Computed values

Q: What does HSE06 give for GaIr2O6 (P321)?
A: The highest Ir on-site moment magnitude within atom-centered spheres is 0.63 μ_B and the highest O on-site moment magnitude within atom-centered spheres is 0.21 μ_B.

Q: What does HSE06 give for orthorhombic CuCrO<sub>4</sub> (Imma)?
A: The highest Cu on-site moment magnitude within atom-centered spheres is 0.76 μ_B.

Q: What does HSE06 give for MgMn6O12 (Cc)?
A: The highest Mn on-site moment magnitude within atom-centered spheres is 3.25 μ_B.

Q: What does HSE06 give for monoclinic EuCo<sub>3</sub>O<sub>6</sub> (C2/m)?
A: The highest Eu on-site moment magnitude within atom-centered spheres is 5.91 μ_B.

Q: What does HSE06 give for CdMnO2Cl (P21/m)?
A: The highest Mn on-site moment magnitude within atom-centered spheres is 3.21 μ_B.

Task: estimate the HSE06 result for monoclinic RbUTiO<sub>5</sub> (C2/c).
Answer: highest U on-site moment magnitude within atom-centered spheres 0.88 μ_B

Q: What does HSE06 give for K2PbVCl8 (P2/m)?
A: The highest V on-site moment magnitude within atom-centered spheres is 0.95 μ_B.

Task: estimate the HSE06 result for monoclinic Y<sub>2</sub>FeCrO<sub>6</sub> (P2<sub>1</sub>/c).
Answer: highest Fe on-site moment magnitude within atom-centered spheres 4.02 μ_B and highest Cr on-site moment magnitude within atom-centered spheres 2.38 μ_B